monoclinic Zn$_{6}$Ca$_{5}$Sr (C2/m), neutral missing Zn atom ($\mathrm{v_{Zn}}$) (next to 7 Ca, 1 Sr and 6 Zn), 36-atom supercell, elemental reference states
functional: MACE-MPA-0 (machine-learned potential)
energy of formation: 0.69 eV

orthorhombic SrGe$_{2}$ (Pnma), neutral missing Ge atom ($\mathrm{v_{Ge}}$) (site 3 of 3), supercell size: 24 atoms
functional: DFT-HSE06
calculated energy separation between the highest filled and lowest empty states: 0.169 eV

C15 Cr$_{2}$Ti, Sc dopant on a Ti site ($\mathrm{Sc_{Ti}}$), sublattice concentration 1/8
functional: DFT-HSE06
DOS within ~0.4 eV of E$_{F}$: 0.451 states/eV per atom

monoclinic Nb$_{5}$Ta$_{3}$N$_{12}$ (Pm)
functional: DFT-r2SCAN
average distance from Ta to its 7 nearest neighbors: 2.146 Å
average distance from Nb to its 7 nearest neighbors: 2.194 Å

tetragonal SnIn$_{2}$Mg$_{9}$ (P4/mmm), neutral missing Mg atom ($\mathrm{v_{Mg}}$) (site 4 of 4), 24-atom supercell, elemental reference states
functional: MACE-MPA-0 (machine-learned potential)
energy of formation: 0.61 eV

Hf2Zr4FeSn2 (Amm2)
functional: DFT-r2SCAN
E$_{f}$: -0.33 eV/atom

monoclinic WZnO$_{4}$ (P2/c), Ge dopant on a Zn site ($\mathrm{Ge_{Zn}}$), sublattice concentration 1/4
functional: r2SCAN+D3(BJ)-ATM
calculated maximum bandgap in the neighbourhood of the Fermi energy: 1.525 eV
calculated energy separation between the highest filled and lowest empty states: 1.524 eV

(100) tetragonal Mo$_{5}$Ta$_{3}$ surface (I4/mmm), 11.2 Å thick
functional: DFT-PBEsol
surface energy σ: 3.07 J m-2